Calculated properties

4H-SiC (P63mc), Mn_{Si}, Wyckoff 2a site, 4-fold coordinated by C, mean neighbour distance 1.88 Å | DD-RSH-CAM (remark: less sure for a partly filled d or f shell; this method missed its lab check) | (0/+) donor level above the valence band: 0.91 eV | (0/+) donor level below the conduction band: 2.43 eV | (−/0) acceptor level above the valence band: 1.41 eV | (−/0) acceptor level below the conduction band: 1.93 eV | (2−/−) double acceptor level above the valence band: 1.98 eV | (2−/−) double acceptor level below the conduction band: 1.36 eV
Al7BN8 (Cm), aluminum-site vanadium, ordered-alloy cell, site 4b, N coordination number 4, mean interatomic distance to these N atoms 1.90 Å | DD-RSH-CAM (remark: less sure for a partly filled d or f shell; the carriers may be the host's own; a charge may not be stable; this method missed its lab check) | (2−/−) double acceptor level above the valence band: 5.44 eV | (2−/−) double acceptor level below the conduction band: 0.48 eV